Computed values

## the reaction CH3N(C)CHCHN(CH2)CH2* → CH2N(CH2)CHCH* + CH3NC* on Ni-terminated δ-Ni2Si(100) (axes b < a < c)
RPBE//rev-vdW-DF2 results
remark: not checked against measurements
reaction energy with each species adsorbed separately: -0.41 eV

## monoclinic HfO$_{2}$ (#14), substitutional Na on the Hf site, net magnetization 1 μB (q = -2), 0 μB (q = -3)
DD-r2SCAN results
remark: one charge is never the lowest (negative U); such values missed their lab check
reorganization energy in charge state -2, from the optimized geometry of charge state -3: 1.27 eV
mean number of phonons emitted (Huang–Rhys factor) on relaxing in charge state -2 from the charge -3 geometry: 37
effective phonon energy at charge -2, -2/-3 configuration coordinate: 29 meV
reorganization energy in charge state -3, from the optimized geometry of charge state -2: 1.71 eV
mean number of phonons emitted (Huang–Rhys factor) on relaxing in charge state -3 from the charge -2 geometry: 50
effective phonon energy at charge -3, -2/-3 configuration coordinate: 31 meV

## amorphous mixed oxide of indium, gallium and zinc in the atomic proportions 3:1:2, O atom (bonded to 1 In, 2 Ga and 1 Zn; 3.79 Å from the defect) at interstitial H (charge -1; as a hydroxyl; nearest metals In at 2.6 Å, In at 2.6 Å, Ga at 2.7 Å, Zn at 2.8 Å and In at 3.1 Å)
r2SCAN meta-GGA results
remark: such values missed their lab check; a learned potential made the glass; it may ionize in a larger cell; metals trap two of the electrons, and in HSE06 such forms are almost never as stable as charge +1
¹⁷O quadrupole coupling C_Q (eQV_zz/h): -3.74 MHz
asymmetry η$_{Q}$ of the quadrupole coupling tensor: 0.30

## (101) face of α-cristobalite (SiO$_{2}$) bearing 4.9 single silanols (≡Si–OH) per square nanometre, reaction O-AlMe2* + OH → O-AlMe(OH)* + Me (ligand's substitution by a radical; following O-H* + AlMe3 → O-AlMe2* + CH4; the grafted Al is bonded to one O and one OH of the surface), simulation cell of area 1.63 nm²
r2SCAN+rVV10 results
vacuum-referenced highest occupied level of the unreacted slab: -6.67 eV
lowest unoccupied energy level of the starting slab with respect to vacuum: -1.56 eV
change in outward dipole moment per cell from the initial surface to the transition state: 0.59 e Å

## ZnO (P63mc), I1 stacking fault on (0001), under 2% compressive biaxial strain in the plane
r2SCAN meta-GGA results
remark: not checked against measurements
planar fault energy: 24.0 mJ/m²

## fifth transition state in the aqueous cleavage of the Si-O bond of Si(OSi(OH)3)F2-OSi(OH)3 (a cluster model of SiO2) by F⁻, 3 further explicit waters, etchant at 1 mol/L, associative path; at this point: Si-O breaks
ωB97M-V/SMD//B3LYP-D4 results
Wiberg index of the scissile Si–O bond to the leaving group: 0.17
intrinsic atomic orbital partial charge on the central silicon atom: 1.96 e
partial charge on the leaving oxygen from intrinsic atomic orbital analysis: -0.88 e

## ZrF$_{4}$ (β polymorph), ($\bar{1}$11) surface, reaction Zr(hfac)* + F* + Hhfac(g) → Zr(hfac)2* + HF(g) at a top Zr atom (originally bonded to 6 F), cell area 1.80 nm²
r2SCAN+rVV10 results
remark: not checked against measurements
ligand-uptake reaction energy: 0.12 eV

## H replacing O in the TaC(001)/m-HfO$_{2}$(001)/TaC(001) MIM stack, site coordinated to 2 Hf and 1 Ta, 1.9 Å from the electrode's surface plane at interface 1, 7.5×10¹³ cm⁻²
DFT (PBEsol) results
remark: one site in one model; includes another atom's leaving its site; includes a wider rearrangement of the stack; only its sign was checked against measurements
electron barrier shift (positive for an increase in effective work function): -0.01 eV

## cation–anion co-doped tetragonal ZrO$_{2}$ (P42/nmc) with Sc on 6.25% of cation sites and F on 3.12% of anion sites, relaxed lattice parameters and positions (zero stress), one Zr$_{30}$Sc$_{2}$O$_{62}$F$_{2}$ SQS, no configurational averaging
r2SCAN meta-GGA results
remark: the same calculation in r2SCAN+rVV10 missed its lab check
mean static dielectric constant at fixed strain: 55.5
minimum principal static dielectric constant (clamped, constant strain): 18.4
intermediate principal low-frequency dielectric constant at constant strain, ionic plus electronic: 69.7
largest principal static ε$_{r}$ at constant strain: 78.3

## Ir (#225), interstitial Cl atom
LAK + defect scattering theory results
dρ_0/dc (c → 0): 5.69 μΩ cm per at.%

## gas-phase reaction WOCl3 → WOCl2 + Cl
RPBE//PBE0-D3(BJ) results
remark: a ground state's spin is unsure
ΔH_298K of reaction: 347.8 kJ mol⁻¹

## silicon-rich amorphous SiN:H containing 13 at.% hydrogen (modeled as Si$_{52}$N$_{56}$H$_{16}$), reaction Si-H + H2O → Si-OH + H2 of one molecule with one Si-H bond, at one 1.49 Å bond picked for a low transition state, with the attacked Si bonded to 1 H, 2 N and 1 Si, and the leaving H to 1 Si
PBE0-D3(BJ) on r2SCAN+rVV10 geometries results
remark: the same calculation in r2SCAN+rVV10 missed its lab check on reaction energies; the glass is a bond-switching model
energy of reaction (referenced to the free gas and pristine glass, with the byproduct desorbed to the gas phase, negative when favorable): -1.06 eV

## MgCp2 adsorbed on bare Si0.5Ge0.5(100), with buckled dimers (p(2×2)), molecular adsorption, coverage 0.82 nm⁻²
r2SCAN+rVV10 results
remark: partly dissociated, with a bond stretched by over 18%; one random arrangement of the alloy
sum of the net atomic Bader charges over the adsorbate: 0.16 e
vacuum level shift ΔE$_{vac}$ due to adsorption: -1.23 eV

## HfO$_{2}$ in the orthorhombic Pbcn structure with 6.25% In and 6.25% Ta substitution on the cation sublattice, relaxed lattice parameters and positions (zero stress), one Hf$_{28}$In$_{2}$Ta$_{2}$O$_{64}$ SQS, no configurational averaging
HSE06 on r2SCAN+rVV10 geometries results
remark: not checked against measurements
calculated E$_{gap}$ (counting any defect levels): 5.89 eV

## reaction WOS(g) + e⁻ → WS(g) + O⁻(g)
B2GP-PLYP-D3(BJ)//ωB97X-D3(BJ) results
remark: not checked against measurements; a ground state's spin is unsure; spin-contaminated
thermochemical threshold E$_{th}$(0 K): 5.84 eV

## MgO (#225), coherent twin boundary through the cations on (111)
HSE06 on r2SCAN geometries results
remark: not checked against measurements
planar fault energy: 1107 mJ/m²

## the gas-phase reaction AlMe2Et → AlMe2 + Et
a collision-limit estimate on r2SCAN-D4//PBE0-D3(BJ) results
remark: not checked against measurements
log10 of an upper bound on the high-pressure rate constant in s⁻¹ at 200 °C: -13.6
log10 of an upper bound on the high-pressure rate constant in s⁻¹ at 300 °C: -8.0
log10 of an upper bound on the high-pressure rate constant in s⁻¹ at 400 °C: -4.1

## orthorhombic Hf$_{0.5}$Zr$_{0.5}$O$_{2}$ MIM capacitor with (111)-oriented TiN electrodes, 5.6 added O atoms per nm² and one N replaced by Cl, 6-fold Ti-coordinated site in the electrode, 0.9 Å from interface 1, 6.3×10¹³ cm⁻²
LAK results
remark: one site in one model; the oxide holds a little charge at the Fermi level; only its sign was checked against measurements
electron barrier shift (positive for an increase in effective work function): 0.08 eV

## Er-substituted polar orthorhombic HfO$_{2}$ with Er on 6.25% of cation sites and 1.56% of the O sites vacant to compensate it, fully relaxed (zero stress), one Hf$_{30}$Er$_{2}$O$_{63}$ SQS realization, single ferroelectric domain, Voigt axes 1 ∥ long lattice vector and 3 ∥ P counted from fluorite
DFT-LDA results
remark: not checked against measurements
piezoelectric strain constant d$_{33}$: -2.6 pm/V
piezoelectric strain constant d$_{31}$: -0.8 pm/V
piezoelectric strain constant d$_{32}$: -2.0 pm/V
piezoelectric strain constant d$_{15}$: -1.2 pm/V
piezoelectric strain constant d$_{24}$: 7.6 pm/V
effective d33,f of a film clamped by its substrate, along c: -3.55 pm/V

## a parallel bilayer of MoSi2N4 in AbBcBbA BcCaCcB stacking, sites lettered from the bottom, anions in capitals
rev-vdW-DF2 results
remark: not checked against measurements
VB edge position relative to E$_{vac}$ on the upper side: -5.433 eV
CB edge position vs. top vacuum level: -3.831 eV

## Zr (#194), Co$_\text{i}$ diffusion
PBEsol on r2SCAN geometries results
remark: not checked against measurements; a lower path may be missing; activation energies built on it missed their lab check
migration energy along [001]: 0.35 eV
E$_{m}$ (3D): 0.35 eV

## Si, substitutional Al atom neighboring an interstitial C atom, charge -1, Cs symmetry, local vibrational mode: the highest of 3
r2SCAN meta-GGA results
fractional contribution of the defect's carbon atom to the kinetic energy of the mode: 0.83
fractional contribution to the mode kinetic energy from a Si neighbour 1.78 Å away from the C of the defect: 0.07
fractional contribution to the mode kinetic energy from a Si neighbour 1.75 Å away from the C of the defect: 0.06
fractional contribution to the mode kinetic energy from a Si neighbour 1.80 Å away from the C of the defect: 0.03
tilt of the defect C atom's oscillation direction away from ⟨111⟩: 9 deg

## C2H5C5H4 overlayer on Co–Si-terminated CoSi(100), A = 1.56 nm²
RPBE//rev-vdW-DF2 results
remark: not checked against measurements
ΔE$_{f}$ per adsorbate at 0.6 nm^-2 vs. CH$_{4}$(g) and H$_{2}$(g), mean: 7.87 eV
ΔE$_{f}$ per adsorbate at 1.3 nm^-2 vs. CH$_{4}$(g) and H$_{2}$(g), mean: 7.88 eV
ΔE$_{f}$ per adsorbate at 1.9 nm^-2 vs. CH$_{4}$(g) and H$_{2}$(g), mean: 8.06 eV
ΔE$_{f}$ per adsorbate at 2.6 nm^-2 vs. CH$_{4}$(g) and H$_{2}$(g), mean: 8.12 eV
ΔE$_{f}$ per adsorbate at 3.8 nm^-2 vs. CH$_{4}$(g) and H$_{2}$(g), mean: 8.69 eV

## clean NiO(100), reaction Ni* + H(Me2amd)(g) → Ni(Me2amd)* + H* (on O) (Me2amd = N,N'-dimethylacetamidinate) at a top Ni atom (originally bonded to 5 O), cell area 1.38 nm²
r2SCAN+rVV10 results
remark: not checked against measurements
ligand-uptake reaction energy: -1.38 eV